InCu4Li (F-43m, no. 216)
functional: PBEsol
energy of formation: -0.1 eV per atom

YMg2Si2 (I4/mmm, no. 139)
functional: HSE06
density of states within about 0.4 eV of the Fermi level: 0.354 states/eV per atom